Q: What does AM05 give for Zr2CaTeO8 (Cmmm, #65)?
A: The theoretical E_gap is 2.3 eV.

Q: What does hybrid DFT (HSE06) give for WCdCa2O6 (R3, #146)?
A: The cell volume per atom is 13 A^3/atom.